DFT results

Task: estimate the r²SCAN result for NaNdS2 [R-3m].
Answer: volume 24.5 Å³/atom

Q: What does r²SCAN give for Pb4ScSb3O13 [R3m]?
A: The volume is 14.1 Å³/atom.